First-principles data

According to HSE06, Sr<sub>2</sub>Lu<sub>2</sub>O<sub>5</sub> (space group P4/mmm) has a CBM effective mass of 0.37 m0.